DFT-r2SCAN predicts that RuAuTe₄ in No. 10 has a density of 8.25 g/cc, a formation energy ΔEcp relative to the most competing phases of 57 meV per atom, a cohesive energy per atom of 3.31 eV/atom and a total density of states (TDOS) at EF of 0.40 per eV per atom.
r2SCAN+rVV10 predicts that InTm₂Te in No. 123 has a density of 9.34 g/cc, a formation energy ΔEcp relative to the most competing phases of 232 meV per atom and a total density of states (TDOS) at EF of 0.57 per eV per atom.
rev-vdW-DF2 gives Cd₂MgTe₃ in No. 9 a density of 5.03 g/cc and a formation energy ΔEcp relative to the most competing phases of 2 meV per atom.
vdW-DF3-opt2 gives AsSe₂ in No. 5 a density of 5.19 g/cc and a formation energy ΔEcp relative to the most competing phases of 26 meV per atom.
DFT-r2SCAN predicts that Cu₂GeTeSe₂ in No. 44 has a density of 5.76 g/cc, a formation energy ΔEcp relative to the most competing phases of 11 meV per atom and a total density of states (TDOS) at EF of 0.03 per eV per atom.
DFT-r2SCAN predicts that Rb₂SiS₃ in No. 12 has a density of 2.72 g/cc, a formation energy ΔEcp relative to the most competing phases of -40 meV per atom and a cohesive energy per atom of 3.82 eV/atom.
r2SCAN+rVV10 gives LaBiOS2 in P4/nmm a density of 6.26 g/cc, a formation energy ΔEcp relative to the most competing phases of -5 meV per atom and a cohesive energy per atom of 5.14 eV/atom.
DFT-r2SCAN gives L10 PdFe a density of 9.84 g/cc, a formation energy ΔEcp relative to the most competing phases of 8 meV per atom, a cohesive energy per atom of 4.50 eV/atom and a total density of states (TDOS) at EF of 0.61 per eV per atom.
DFT-r2SCAN predicts that CsKCl₂O₈ in No. 11 has a density of 2.96 g/cc, a formation energy ΔEcp relative to the most competing phases of 51 meV per atom and a cohesive energy per atom of 2.92 eV/atom.
DFT-r2SCAN predicts that Re₄ZrTh in No. 164 (no spin) has a density of 15.95 g/cc, a cohesive energy per atom of 7.19 eV/atom and a total density of states (TDOS) at EF of 0.858 per eV per atom.
r2SCAN+rVV10 predicts that Sc₄C₂Br₅ in No. 12 has a density of 4.30 g/cc, a formation energy ΔEcp relative to the most competing phases of 81 meV per atom, a cohesive energy per atom of 5.10 eV/atom and a total density of states (TDOS) at EF of 0.17 per eV per atom.
DFT-r2SCAN gives Hf₃PN in No. 63 a density of 12.56 g/cc, a formation energy ΔEcp relative to the most competing phases of -33 meV per atom, a cohesive energy per atom of 6.92 eV/atom and a total density of states (TDOS) at EF of 0.26 per eV per atom.